Simulation summary

| Crystal | Space group | Functional | Volume [Å³/atom] |
|---|---|---|---|
| Sc4Ni3In | C2/m | PBEsol | 16.8 |
| Ca4PtAu | C2/c | PBEsol | 28.1 |
| PtAu3B4 | C222 | PBEsol | 14.1 |
| K4AuCuAs2 | C2/m | MS1 | 29.1 |